Simulation summary

formula & system & functional & Si off-site displacement Δr [angstrom] \\
\hline
GaN & Si-for-Ga substitution, defect charge of +1 & r2SCAN & 0.00 \\
rutile GeO$_{2}$ & Si-for-Ge substitution, electrically neutral & r2SCAN & 0.00 \\